Computed values

## W2IrNi [Pmm2, no. 25]
HSE results
lowest Γ-point phonon frequency excluding acoustic modes (imaginary reported as negative): 83.47 cm-1

## double perovskite Ba2ScNbO6
GGA-PBEsol results
remark: without LO-TO splitting
maximum zone-center phonon frequency (no LO-TO splitting): 792 cm-1

## AuCaBi [F-43m, no. 216]
WC results
computed E_gap: 0.0 eV

## AlGa3Se6 [P1]
GGA-PBEsol results
lowest Γ-point phonon frequency excluding acoustic modes (imaginary reported as negative): 47.69 cm-1

## Cu2GeTe3 [Imm2, no. 44], biaxially strained by -2% in the (010) plane
r²SCAN results
maximum distance from Cu to its first-shell neighbors: 2.552 Å
(010) out-of-plane strain: 1.484 %

## ordered Hf0.5Zr0.5Li [P4mm, no. 99]
GGA-PBEsol results
average volume per atom: 21 Å3/atom

## ZnTl2SnP4 [I-42m, no. 121]
r2SCAN+SOC results
average volume per atom: 25 Å3/atom

## Ni2AgSb [Fm-3m, no. 225], in the unit cell of Ni2CuSb
GGA-PBEsol results
magnetic moment per atom: 0.0 Bohr magnetons per atom